DFT results

ωB97M-V/SMD//B3LYP-D4 with no outer waters run on [Cu(CN)(H₂O)₃] in aqueous solution, roughly tetrahedral, singlet, ligand bound by 1 C; ligand, in any protonation state: cyanide finished: IAO net charge q(Cu) = 0.68 e, IAO-derived net charge of bound CN = -0.82 e, mean q_IAO per H₂O ligand = 0.05 e, IAO charge on the most positive H = 0.426 e
ωB97M-V/SMD//B3LYP-D4 with no outer waters run on [Cu(C₇H₃NO₄)(H₂O)₂] in aqueous solution, square pyramidal, doublet, ligand bound by 2 carboxyl O and 1 ring N; ligand, in any protonation state: dipicolinate finished: IAO net charge q(Cu) = 1.40 e, intrinsic atomic orbital charge on the dipicolinate ligand = -1.54 e, mean q_IAO per H₂O ligand = 0.07 e, IAO charge on the most positive H = 0.445 e, Cu spin population = 0.72
ωB97M-V/SMD//B3LYP-D4 with no outer waters run on [Cu(C₂O₄)(H₂O)]⁻ in aqueous solution, distorted T-shaped, singlet, ligand bound by 2 carboxyl O; ligand, in any protonation state: oxalate finished: IAO net charge q(Cu) = 0.74 e, intrinsic atomic orbital charge on the oxalate ligand = -1.83 e, net IAO charge on the coordinated water molecule = 0.10 e, IAO charge on the most positive H = 0.442 e
ωB97M-V/SMD//B3LYP-D4 with no outer waters run on aqueous [Cu(C3H4N2)(H2O)3]⁺, roughly seesaw, singlet, ligand bound by 1 ring N, protonated at ring N; ligand, in any protonation state: pyrazole finished: IAO net charge q(Cu) = 0.72 e, intrinsic atomic orbital charge on the pyrazole ligand = 0.10 e, mean q_IAO per H₂O ligand = 0.06 e, IAO charge on the most positive H = 0.437 e
ωB97M-V/SMD//B3LYP-D4 with no outer waters run on [Cu(C₃H₄N₂)(OH)] in aqueous solution, linear, singlet, ligand bound by 1 ring N, protonated at ring N; ligand, in any protonation state: pyrazole finished: IAO net charge q(Cu) = 0.68 e, intrinsic atomic orbital charge on the pyrazole ligand = 0.14 e, IAO charge on the hydroxide ligand = -0.82 e, IAO charge on the most positive H = 0.377 e
ωB97M-V/SMD//B3LYP-D4 with no outer waters run on [Cu(C₃H₆NO₃)(H₂O)₂] in aqueous solution, distorted seesaw, singlet, ligand bound by 1 alcohol OH and 1 amine N, protonated at coordinated alcohol O; ligand, in any protonation state: L-serinate (remark: a structure keeps a stray imaginary mode) finished: IAO net charge q(Cu) = 0.71 e, intrinsic atomic orbital charge on the L-serinate ligand = -0.76 e, mean q_IAO per H₂O ligand = 0.03 e, IAO charge on the most positive H = 0.438 e
ωB97M-V/SMD//B3LYP-D4 with no outer waters run on aqueous [Cu(C6H5O2)(OH)]⁻, linear, singlet, ligand bound by 1 phenolic O, protonated at phenolic O; ligand, in any protonation state: catecholate finished: IAO net charge q(Cu) = 0.67 e, intrinsic atomic orbital charge on the catecholate ligand = -0.85 e, IAO charge on the hydroxide ligand = -0.82 e, IAO charge on the most positive H = 0.403 e
ωB97M-V/SMD//B3LYP-D4 with no outer waters run on aqueous-phase [Cu(C₃H₆NO₂)(H₂O)₄]+, octahedral, doublet, ligand bound by 1 amine N and 1 carboxyl O; ligand, in any protonation state: L-alaninate finished: IAO net charge q(Cu) = 1.40 e, intrinsic atomic orbital charge on the L-alaninate ligand = -0.66 e, mean q_IAO per H₂O ligand = 0.06 e, IAO charge on the most positive H = 0.438 e, Cu spin population = 0.74
ωB97M-V/SMD//B3LYP-D4 with no outer waters run on [Cu(OH)₂]⁻ in aqueous solution, linear, singlet finished: IAO net charge q(Cu) = 0.65 e, average IAO charge per hydroxide ligand = -0.83 e, IAO charge on the most positive H = 0.367 e
ωB97M-V/SMD//B3LYP-D4 with no outer waters run on aqueous-phase [Cu(C₆H₁₅NO₃)(H₂O)]+, roughly tetrahedral, singlet, ligand bound by 2 alcohol OH and 1 amine N, protonated at alcohol O and coordinated alcohol O ×2; ligand, in any protonation state: triethanolamine finished: IAO net charge q(Cu) = 0.72 e, intrinsic atomic orbital charge on the triethanolamine ligand = 0.27 e, net IAO charge on the coordinated water molecule = 0.02 e, IAO charge on the most positive H = 0.425 e
ωB97M-V/SMD//B3LYP-D4 with no outer waters run on [Cu(CN)₄]³⁻ anion in water, tetrahedral, singlet, ligand bound by 4 C; ligand, in any protonation state: cyanide finished: IAO net charge q(Cu) = 0.72 e, average CN ligand charge (IAO) = -0.93 e
ωB97M-V/SMD//B3LYP-D4 with no outer waters run on aqueous-phase [Cu(C₂H₃O₂)(H₂O)₅]+, octahedral, doublet, ligand bound by 1 carboxyl O; ligand, in any protonation state: acetate finished: IAO net charge q(Cu) = 1.44 e, intrinsic atomic orbital charge on the acetate ligand = -0.70 e, mean q_IAO per H₂O ligand = 0.05 e, IAO charge on the most positive H = 0.439 e, Cu spin population = 0.78
ωB97M-V/SMD//B3LYP-D4 with no outer waters run on [Cu(NO₃)(H₂O)₃] in aqueous solution, tetrahedral, singlet, ligand bound by 1 O; ligand, in any protonation state: nitrate finished: IAO net charge q(Cu) = 0.75 e, IAO-derived net charge of bound NO₃ = -0.88 e, mean q_IAO per H₂O ligand = 0.04 e, IAO charge on the most positive H = 0.431 e
ωB97M-V/SMD//B3LYP-D4 with no outer waters run on [Cu(CH₃O₃S)(H₂O)₃] in aqueous solution, roughly tetrahedral, singlet, ligand bound by 1 sulfuryl O; ligand, in any protonation state: methanesulfonate finished: IAO net charge q(Cu) = 0.74 e, intrinsic atomic orbital charge on the methanesulfonate ligand = -0.82 e, mean q_IAO per H₂O ligand = 0.03 e, IAO charge on the most positive H = 0.435 e
ωB97M-V/SMD//B3LYP-D4 with no outer waters run on [Cu(C₂H₂N₃)₂]⁻ in aqueous solution, linear, singlet, ligand bound by 2 ring N; ligand, in any protonation state: 1,2,4-triazole finished: IAO net charge q(Cu) = 0.65 e, mean intrinsic atomic orbital charge per 1,2,4-triazole ligand = -0.83 e
ωB97M-V/SMD//B3LYP-D4 with no outer waters run on Cu(SO₄)₂(H₂O)₄²⁻ ion in water solution, octahedral, doublet, ligand bound by 2 sulfuryl O; ligand, in any protonation state: sulfate finished: IAO net charge q(Cu) = 1.42 e, average SO₄ ligand charge (IAO) = -1.68 e, mean q_IAO per H₂O ligand = -0.01 e, IAO charge on the most positive H = 0.425 e, Cu spin population = 0.78
ωB97M-V/SMD//B3LYP-D4 with no outer waters run on aqueous-phase [Cu(NH₂OH)(H₂O)₃]+, roughly seesaw, singlet, ligand bound by 1 amine N, protonated at O on N; ligand, in any protonation state: hydroxylamine finished: IAO net charge q(Cu) = 0.72 e, IAO-derived net charge of bound NH₂OH = 0.06 e, mean q_IAO per H₂O ligand = 0.07 e, IAO charge on the most positive H = 0.438 e
ωB97M-V/SMD//B3LYP-D4 with no outer waters run on aqueous-phase [Cu(NO₂)(H₂O)₅]+, octahedral, doublet, ligand bound by 1 N; ligand, in any protonation state: nitrite finished: IAO net charge q(Cu) = 1.38 e, IAO-derived net charge of bound NO₂ = -0.70 e, mean q_IAO per H₂O ligand = 0.06 e, IAO charge on the most positive H = 0.440 e, Cu spin population = 0.74
ωB97M-V/SMD//B3LYP-D4 with no outer waters run on [Cu(CH₃S)(H₂O)₂] in aqueous solution, distorted T-shaped, singlet, ligand bound by 1 thiol S; ligand, in any protonation state: methanethiolate finished: IAO net charge q(Cu) = 0.62 e, intrinsic atomic orbital charge on the methanethiolate ligand = -0.73 e, mean q_IAO per H₂O ligand = 0.06 e, IAO charge on the most positive H = 0.437 e
ωB97M-V/SMD//B3LYP-D4 with no outer waters run on [Cu(N₂H₄)(H₂O)₅]²⁺ complex in water, octahedral, doublet, ligand bound by 1 amine N; ligand, in any protonation state: hydrazine finished: IAO net charge q(Cu) = 1.43 e, IAO-derived net charge of bound N₂H₄ = 0.25 e, mean q_IAO per H₂O ligand = 0.06 e, IAO charge on the most positive H = 0.441 e, Cu spin population = 0.76
ωB97M-V/SMD//B3LYP-D4 with no outer waters run on [Cu(C₃H₅NO₂S)(H₂O)₃] in aqueous solution, square pyramidal, doublet, ligand bound by 1 amine N and 1 thiol S; ligand, in any protonation state: L-cysteinate finished: IAO net charge q(Cu) = 1.22 e, intrinsic atomic orbital charge on the L-cysteinate ligand = -1.33 e, mean q_IAO per H₂O ligand = 0.04 e, IAO charge on the most positive H = 0.435 e, Cu spin population = 0.60
ωB97M-V/SMD//B3LYP-D4 with no outer waters run on aqueous-phase [Cu(C₄H₄NO₂)(H₂O)₄]+, square pyramidal, doublet, ligand bound by 1 amide N; ligand, in any protonation state: succinimidate finished: IAO net charge q(Cu) = 1.42 e, intrinsic atomic orbital charge on the succinimidate ligand = -0.57 e, mean q_IAO per H₂O ligand = 0.04 e, IAO charge on the most positive H = 0.440 e, Cu spin population = 0.75
ωB97M-V/SMD//B3LYP-D4 with no outer waters run on aqueous-phase [Cu(C₂H₃N)(H₂O)₃]+, distorted tetrahedral, singlet, ligand bound by 1 N; ligand, in any protonation state: acetonitrile finished: IAO net charge q(Cu) = 0.77 e, intrinsic atomic orbital charge on the acetonitrile ligand = 0.08 e, mean q_IAO per H₂O ligand = 0.05 e, IAO charge on the most positive H = 0.428 e
ωB97M-V/SMD//B3LYP-D4 with no outer waters run on aqueous-phase [Cu(C₂H₇O₇P₂)(H₂O)₄]+, octahedral, doublet, ligand bound by 1 alcohol OH and 1 phosphoryl O, protonated at coordinated alcohol O and phosphoryl O ×3; ligand, in any protonation state: 1-hydroxyethane-1,1-diphosphonate finished: IAO net charge q(Cu) = 1.45 e, intrinsic atomic orbital charge on the 1-hydroxyethane-1,1-diphosphonate ligand = -0.69 e, mean q_IAO per H₂O ligand = 0.06 e, IAO charge on the most positive H = 0.449 e, Cu spin population = 0.79